ωB97X-D3(BJ) predicts that the protolytic elimination of HI from Ti(OH)I$_{3}$ + H$_{2}$O to form Ti(OH)$_{2}$I$_{2}$ in the gas phase (remark: a structure keeps a stray imaginary mode) has an entropy of reaction at 298 K and 1 bar of -2.7 J/(mol K) and a change in zero-point energy on reaction of -8.6 kJ/mol.
ωB97X-D3(BJ) predicts that the oxidative addition reaction Ru(CH$_{2}$CHCHCH$_{2}$)(CO)$_{2}$ + H$_{2}$O → RuH(CH$_{2}$CHCHCH$_{2}$)(OH)(CO)$_{2}$ in the gas phase (remark: a species has a lower, rearranged form) has an entropy of reaction at 298 K and 1 bar of -148.2 J/(mol K) and a change in zero-point energy on reaction of 3.7 kJ/mol.
ωB97X-D3(BJ) predicts that the gas-phase silylation reaction ReF$_{6}$ + Si$_{2}$H$_{6}$ → Re(SiH$_{3}$)F$_{5}$ + SiH$_{3}$F has an entropy of reaction at 298 K and 1 bar of 17.1 J/(mol K) and a change in zero-point energy on reaction of 6.5 kJ/mol.
ωB97X-D3(BJ) predicts that the gas-phase ligand exchange MoO2Cl2 + In(CH3)3 → MoO2(CH3)Cl + In(CH3)2Cl has an entropy of reaction at 298 K and 1 bar of -1.5 J/(mol K) and a change in zero-point energy on reaction of 2.3 kJ/mol.
PBE0-D3(BJ) predicts that the gas-phase reaction TiCpH3 → TiCpH2 + H (remark: not checked against measurements) has a reaction entropy at 298 K and 1 bar of 117 J/(mol K).
ωB97X-D3(BJ) predicts that vapor-phase H$_{2}$S addition to MoOCl$_{4}$ producing Mo(OH)(SH)Cl$_{4}$ has an entropy of reaction at 298 K and 1 bar of -145.5 J/(mol K) and a change in zero-point energy on reaction of 15.0 kJ/mol.
PBE0-D3(BJ) predicts that the gas-phase reaction WOF4(NCMe) → WOF4 + MeCN (NCMe: acetonitrile) (remark: this method missed its lab check) has a reaction entropy at 298 K and 1 bar of 139 J/(mol K).
ωB97X-D3(BJ) predicts that the gas-phase formation of TiH$_{4}$ and AlH$_{2}$I from TiH$_{3}$I and AlH$_{3}$ via ligand exchange has an entropy of reaction at 298 K and 1 bar of -3.1 J/(mol K) and a change in zero-point energy on reaction of -0.5 kJ/mol.